{"formula": "SiMeCl3 adsorbed on bare monoclinic HfO2(-111)", "case": "coverage 0.76 per nm², intact", "xc": "RPBE-D3//r2SCAN+rVV10", "remark": "not checked against measurements; at best metastable, as a reacted form is lower in r2SCAN+rVV10", "E_slab+ads − E_slab − E_ads,free [eV]": -0.97}
{"formula": "normal spinel MgAl2O4", "case": "silver-for-magnesium substitution", "xc": "HSE", "maximum stable charge state, q_max [e]": 2, "lowest stable charge state [e]": -1}
{"formula": "heavily doped AlSb (F-43m) with 3.12% substitution of Sb by C ([C] = 5.4×10²⁰ cm⁻³)", "case": "periodic array of neutral dopants, at the undoped r2SCAN+rVV10 lattice", "xc": "r²SCAN", "remark": "the same calculation in HSE06 missed its lab check", "relative SOC shift of the hole optical mass in the pristine crystal under equivalent rigid-band hole doping [%]": 23}
{"formula": "diamond (C)", "case": "manganese substitutional, charge 0, spin 1/2, about D2d symmetry, nucleus: Mn with 12 C at 1.76 to 2.57 Å, part of the defect and with the most spin", "xc": "HSE", "remark": "not checked against measurements", "⁵⁵Mn NQCC (eQV_zz/h) [MHz]": 80.2, "η": 0.00}
{"formula": "amorphous Ga-Zn mixed oxide with a molar Ga-to-Zn ratio of 2:1", "case": "O atom (bonded to 2 Ga and 2 Zn; 3.69 Å from the defect) at an O vacancy (charge 0; the missing O was bonded to 3 Ga; nearest metals Ga at 1.4 Å, Ga at 1.6 Å, Ga at 2.0 Å, Zn at 3.4 Å and Ga at 3.5 Å)", "xc": "r²SCAN", "remark": "not checked against measurements; a learned potential made the glass; with the core hole its sign may differ", "O 1s XPS binding energy shift (initial-state approximation) referenced to the mean of all O sites in the defect-free film [eV]": 0.29, "ΔEB(O 1s, initial state) with respect to the same site in the defect-free cell [eV]": 0.01}
{"formula": "wurtzite AlN", "case": "oxygen-zirconium pair (O_{N}–Zr_{Al}), charge -1, spin 1/2, about Cs symmetry, nucleus: Al with 4 N at 1.88 to 1.90 Å, 5.32 Å from the atom with the most spin, mean of 2 alike", "xc": "r2SCAN on HSE06 geometries", "remark": "the isotropic part lacks core polarization", "²⁷Al Fermi contact coupling A_iso [MHz]": 16.9, "axial part b of the aluminum-27 hyperfine interaction (A∥ = A_iso + 2b) [MHz]": 1.01}
{"formula": "zinc-blende GaP", "sg": "F-43m", "case": "migration of the boron interstitial, path: the lowest for long-range travel, charge -1", "xc": "GGA-PBEsol", "remark": "a rival form or path lies close; not checked against measurements", "migration volume (positive if pressure raises the barrier) [Å3]": 4.2, "biaxial strain sensitivity of the activation energy for migration, (001) plane, tension positive, signed minimum over orientations [meV/%]": -109, "highest slope of migration energy vs. tensile biaxial strain in the (001) plane among hop orientations [meV/%]": 84, "(∂Em/∂ε)_min over orientations, uniaxial stress along [110], tension positive [meV/%]": -102, "maximum strain derivative of the migration barrier over orientations, uniaxial stress along [110] (tensile strain positive) [meV/%]": 42}
{"formula": "hexagonal InN", "case": "carbon-for-indium substitution, charge +1, C relaxed off the site, no free-carrier scattering, 1e20 defects/cm³, averaged over directions", "xc": "HSE06 (partly with r2SCAN force constants) + T-matrix and Boltzmann transport", "remark": "the same calculation in r2SCAN missed its lab check on dopants that give free carriers; the defect's scattering is probably a little low; from a small supercell, whose images affect the defect strongly; rough, as an atom is too loosely held to be harmonic", "lattice thermal conductivity κL at 200 K [W/(m·K)]": 24.2, "lattice thermal conductivity κL at 400 K [W/(m·K)]": 19.0, "lattice thermal conductivity κL at 600 K [W/(m·K)]": 15.8}
{"formula": "extra Si atom at an interstitial site near the SiO2/Si3N4 interface", "case": "1.8 Å into the amorphous SiO2 from interface 1, bonded to 1 N + 2 O + 1 Si at charge +2, bonded to 2 O + 2 Si at charge 0, Fermi level at the VBM of amorphous Si3N4, against Si", "xc": "HISS", "remark": "one site in one model; not checked against measurements", "formation energy (q = +1) [eV]": 0.12}
{"formula": "reaction AlH(CH3)2* → Al(CH3)2* + H* on Al/Ni-terminated NiAl(110) precovered with 3.0 (EtCp) per nm²", "case": "1.64 nm² cell", "xc": "RPBE//rev-vdW-DF2", "remark": "the layer rearranges into a higher form than its reference, and a lower one may exist", "intrinsic activation energy of the surface step, from the adsorbed reactant [eV]": 0.16, "reverse activation barrier from the separately adsorbed products [eV]": 0.22}
{"formula": "TaN", "sg": "P-62m", "case": "Pt migration by the vacancy mechanism, on Ta's site, paired with a vacancy of Ta", "xc": "r²SCAN", "Q_Bader(Pt), lowest-energy state [e]": -0.27, "magnetic moment of the platinum atom in the minimum-energy configuration [Bohr magnetons]": 0, "ground-state relaxation volume [Å3]": -2.4, "shortest Pt-N distance in the lowest-energy state [angstrom]": 2.13, "shortest Pt-Ta distance in the lowest-energy state [angstrom]": 2.50}
{"formula": "clean Cu(111) surface", "case": "Si atom (bonded to N and 3 C) of intact adsorbed trimethyl(pyrrolidino)silane, coverage 0.67 per nm²", "xc": "PBEsol ΔSCF on r2SCAN+rVV10 geometries", "remark": "not checked against measurements", "core-level Si 2p3/2 binding-energy shift (relative to Si bonded to N and 3 C in gaseous SiMe3(NC4H8), after adding the adsorbate-free surface's work function) [eV]": -0.09}
{"formula": "antiparallel bilayer of CdI2-type CaCl2 with AbC AcB stacking", "case": "sites lettered from the bottom, anions in capitals", "xc": "DFT-LDA", "remark": "not checked against measurements", "valence band edge referenced to the upper vacuum level [eV]": -8.176, "CBM energy referenced to the top-surface vacuum level [eV]": -2.973}
{"formula": "Pd at an Ru site in a-Ru70Ta30", "case": "mean over sites", "xc": "PBEsol on r2SCAN geometries", "remark": "not checked against measurements; a learned potential made the glass", "energy of substitution with Pd and Ru chemical potentials taken from the bulk elements [eV]": 0.07}
{"formula": "In-Ga-Zn oxide (amorphous, 2:1:2 metal atomic ratio)", "case": "Zn atom (bonded to 4 O; 3.48 Å from the defect) at interstitial H (charge -1; as H on metal; nearest metals Zn at 1.6 Å, In at 1.9 Å, Ga at 3.4 Å, Zn at 3.5 Å and Zn at 3.5 Å)", "xc": "HSE06 on r2SCAN geometries", "remark": "such values missed their lab check; a learned potential made the glass; usually not the lowest form at this charge", "nuclear quadrupole coupling constant C_Q of ⁶⁷Zn [MHz]": 19.0}
{"formula": "amorphous In-Ga-Zn oxide (In:Ga:Zn = 4:2:3)", "case": "In atom (bonded to 5 O; 3.97 Å from the defect) at an O vacancy holding one H (charge -1; as H on metal; the missing O was bonded to 1 In, 1 Ga and 2 Zn; nearest metals Ga at 1.7 Å, Zn at 1.9 Å, Zn at 1.9 Å, In at 2.6 Å and Ga at 3.2 Å)", "xc": "LAK on r2SCAN geometries", "remark": "such values missed their lab check, which had only other elements; a learned potential made the glass; metals trap two of the electrons, and in HSE06 such forms are almost never as stable as charge +1; the sign means little, as η is near 1", "¹¹⁵In nuclear quadrupole coupling constant (C_Q) [MHz]": -160}